Ni₂AgSi [P4/mmm] by rev-vdW-DF2 -> N(E) within ~0.2 eV of E_F 0.384 states/eV per atom, avg. Fermi velocity v_F 5.578 10⁵ m/s